Simulation summary

formula & system & theory & remark & result \\
\hline
isolated system of one neutral carbon atom and one neutral iridium atom & lowest electronic state found, relative to the separated-atom limit & scalar-relativistic ωB97M-V & not checked against measurements; lacks spin-orbit coupling, which matters here & energy relative to the separated atoms at R = 0.8 Å 123.0 eV; energy relative to the separated atoms at R = 0.9 Å 67.16 eV; energy relative to the separated atoms at R = 1 Å 35.15 eV; energy relative to the separated atoms at R = 1.1 Å 16.49 eV; energy relative to the separated atoms at R = 1.2 Å 5.522 eV; energy relative to the separated atoms at R = 1.3 Å -0.816 eV \\
an isolated pair of neutral Ge and Sb atoms & lowest electronic state found, relative to the separate atoms & scalar-relativistic MP2 & not checked against measurements & energy relative to the separated atoms at R = 1.4 Å 29.19 eV; energy relative to the separated atoms at R = 1.5 Å 18.23 eV; energy relative to the separated atoms at R = 1.6 Å 10.84 eV; energy relative to the separated atoms at R = 1.8 Å 2.525 eV; energy relative to the separated atoms at R = 2 Å -0.869 eV; energy relative to the separated atoms at R = 2.2 Å -2.252 eV \\
isolated system of one neutral niobium atom and one neutral osmium atom & lowest electronic state found, relative to the separated-atom limit & scalar-relativistic PBE0 & not checked against measurements & energy relative to the separated atoms at R = 0.35 Å 10438.5 eV; energy relative to the separated atoms at R = 0.4 Å 7163.4 eV; energy relative to the separated atoms at R = 0.45 Å 5009.1 eV; energy relative to the separated atoms at R = 0.5 Å 3532.9 eV; energy relative to the separated atoms at R = 0.6 Å 1881.8 eV; energy relative to the separated atoms at R = 0.7 Å 1078.8 eV \\
isolated system of one neutral calcium atom and one neutral tellurium atom & lowest electronic state found, relative to the separated-atom limit & scalar-relativistic ωB97M-V & not checked against measurements & energy relative to the separated atoms at R = 1.2 Å 85.23 eV; energy relative to the separated atoms at R = 1.3 Å 58.48 eV; energy relative to the separated atoms at R = 1.4 Å 40.01 eV; energy relative to the separated atoms at R = 1.5 Å 27.66 eV; energy relative to the separated atoms at R = 1.6 Å 19.18 eV; energy relative to the separated atoms at R = 1.8 Å 8.396 eV \\
isolated system of one neutral selenium atom and one neutral platinum atom & lowest electronic state found, relative to the separated-atom limit & scalar-relativistic PBE0 & not checked against measurements & energy relative to the separated atoms at R = 0.35 Å 9070.4 eV; energy relative to the separated atoms at R = 0.4 Å 6229.3 eV; energy relative to the separated atoms at R = 0.45 Å 4396.5 eV; energy relative to the separated atoms at R = 0.5 Å 3135.9 eV; energy relative to the separated atoms at R = 0.6 Å 1642.9 eV; energy relative to the separated atoms at R = 0.7 Å 926.2 eV \\
isolated neutral Rh–Rh diatomic system & lowest electronic state found, relative to the separated-atom limit & scalar-relativistic MP2 & not checked against measurements & energy relative to the separated atoms at R = 1 Å 190.9 eV; energy relative to the separated atoms at R = 1.1 Å 114.7 eV; energy relative to the separated atoms at R = 1.2 Å 68.81 eV; energy relative to the separated atoms at R = 1.3 Å 40.51 eV; energy relative to the separated atoms at R = 1.4 Å 22.88 eV \\
isolated system of one neutral carbon atom and one neutral hafnium atom & lowest electronic state found, relative to the separated-atom limit & scalar-relativistic r2SCAN & not checked against measurements & energy relative to the separated atoms at R = 0.5 Å 656.0 eV; energy relative to the separated atoms at R = 0.6 Å 364.8 eV; energy relative to the separated atoms at R = 0.7 Å 208.5 eV \\
isolated system of one neutral zirconium atom and one neutral cesium atom & lowest electronic state found, relative to the separated-atom limit & scalar-relativistic r2SCAN & not checked against measurements & energy relative to the separated atoms at R = 0.35 Å 8448.6 eV; energy relative to the separated atoms at R = 0.4 Å 5800.7 eV; energy relative to the separated atoms at R = 0.45 Å 4168.4 eV; energy relative to the separated atoms at R = 0.5 Å 3101.5 eV; energy relative to the separated atoms at R = 0.6 Å 1790.9 eV; energy relative to the separated atoms at R = 0.7 Å 1047.9 eV \\